Computed values

We ran r²SCAN ΔSCF on r²SCAN+rVV10 geometries on a Si atom (in a molecule with no bond to the surface; bonded to N and 3 C) of intact adsorbed trimethyl(pyrrolidino)silane on amorphous SiO2 with 4.1 OH per nm² (coverage 0.69 per nm²) (remark: its lab check passed, but had no case like this; one small patch, and a learned potential made the glass; the surface is metastable, as it has a lower form; at best metastable, as a reacted form is lower) and found that its Si 2p3/2 XPS peak position on a binding-energy scale zeroed at the adsorbate-free surface's vacuum level and calibrated with one measured line is 106.37 eV, its ΔE_B(Si 2p3/2) relative to the substrate line is -2.49 eV, its Si 2p3/2 CLS in the initial-state approximation, relative to the substrate peak is -2.15 eV and its Si 2p3/2 core-level shift from the substrate line (final-state part only) is -0.34 eV.